Q: What does HISS+SOC give for the (001) surface of YAgSnTe3 in P21/m (9.4 Å film) (remark: doubtful: it includes the strain energy of another functional's geometry)?
A: The surface energy is 0.3 J m-2.

Task: estimate the DFT (PBEsol) result for the neutral point defect Va_{Nb} in Nb2TiGe6 in C222, orthorhombic (36-atom cell, from the pure elements).
Answer: defect formation enthalpy ΔH_f 3.2 eV